Computed values

- amorphous Si37.5O37.5N25: r²SCAN+rVV10 (remark: a learned potential made the glass) volumetric mass density 2.741 g/cm3, Young's modulus 153 GPa, mean coordination of the cations 4.00, average bond length 1.681 Å, energy of formation from the elements -2.11 eV atom⁻¹